First-principles data

Crystal & Symmetry & Case & Functional & Remark & Result \\
\hline
Ni$_{2}$FeMo$_{3}$C & Fd-3m, cubic & - & r2SCAN & - & formation energy -0.06 eV/atom \\
Al$_{2}$Rh$_{2}$Ru$_{2}$TiZr & P-4m2, tetragonal & temperature: 300 & Boltzmann equation in r2SCAN & without scattering by electrons & mean lattice thermal conductivity in r2SCAN at 300 K 20.3 W/(m K); lattice thermal conductivity in its worst direction at 300 K by the Boltzmann equation in r2SCAN 20.19 W/(m K); ratio of the best direction's lattice thermal conductivity to the worst's at 300 K by the Boltzmann equation in r2SCAN 1.02 \\
HgLi$_{2}$SiTe$_{4}$ & I-42m, tetragonal & - & r2SCAN+rVV10 & - & bulk modulus 31 GPa \\
NiFe$_{2}$H & I4mm, tetragonal & - & r2SCAN & - & density 7.88 g/cm³; energy above competing phases 49 meV/atom; cohesive energy 4.08 eV/atom; states at Fermi level 0.39 per eV per atom \\